Computed values

VASP (PBEsol with hybrid band edges) predicts that c-GaN with 10^18.5 cm⁻³ of Mg incorporated during growth (1000 °C, anion share 0.8, 10^−1 bar hydrogen) and a subsequent anneal at 800 °C (remark: hydrogen from H2 or its compound with the anion, whichever gives it the lower chemical potential) has an acceptor level of 0.127 eV.